Computed values

We ran PBEsol on tetragonal HfTiBa₂O₆ in #123 (P = 4 GPa) and found that its calculated direct gap Eg,dir is 1.989 eV.

We ran HSE06 on orthorhombic Bi₄O₄TeSe in #65 and found that its calculated direct gap Eg,dir is 1.601 eV.